Crystal, Symmetry, Theory, Result
Ga6 Pd4 Y1, P6̄m2, DFT-r2SCAN, absorptive part of the interband relative permittivity at 0.5 eV 94; absorptive part of the interband relative permittivity at 0.75 eV 77; absorptive part of the interband relative permittivity at 1 eV 42; absorptive part of the interband relative permittivity at 1.25 eV 38; absorptive part of the interband relative permittivity at 1.5 eV 26; absorptive part of the interband relative permittivity at 2 eV 17
Cl6 K1 Mo1 Tl1, P3̄1c, r2SCAN+U+rVV10, principal component of the electric field gradient at the molybdenum site 15.7 ×10²¹ V/m²; ηQ(Mo) 0.00; size of the Mo NMR quadrupolar coupling CQ 8.34 MHz; Mo NQR frequency ν_NQR (highest line) 2.50 MHz; principal component of the electric field gradient at the chlorine site 12.5 ×10²¹ V/m²; ηQ(Cl) 0.24
Mg3Cu2, P-3m1, DFT-r2SCAN, ρλ along the worst axis 9.17 ×10⁻¹⁶ Ω m²
As1 Nb1 Pd5, P4/mmm, DFT-r2SCAN, width of the hyperbolic region 0.00 eV; absorptive part ε2 of the interband dielectric function averaged from 800 to 2500 nm 36
Mg2 Mn1 O6 Ta1, P1, r2SCAN+U, calculated Eg (direct) 1.30 eV; calculated E_gap with SO coupling 1.14 eV
Ag1 F6 Mg1, P1̄, DFT-r2SCAN, calculated Eg (direct) 0.66 eV
Au6 Mg2 Sn1, C2/m, DFT-r2SCAN, average net Bader charge per Mg atom 1.64 e; average net Bader charge per Au atom -0.68 e; average net Bader charge per Sn atom 0.79 e
CaMg3, P63/mmc, DFT-r2SCAN, average Bader volume of Ca 17.0 Å³; average Bader volume of Mg 30.2 Å³